Computed values

* tetragonal SiPb (I-4m2, no. 119): r²SCAN volume 24.2 Å³/atom
* tetragonal TaMo3Ru10Co2 (I4/mmm, no. 139), at 2.5 GPa: r²SCAN volume 13.6 Å³/atom
* orthorhombic BaLaKS3 (Cmcm, no. 63), on the lattice of BaLaAgS3: WC calculated band gap 1.05 eV
* tetragonal SrHg4Ge3 (P4/mmm, no. 123): HSE06 (remark: without LO-TO splitting) top optical phonon 221 cm-1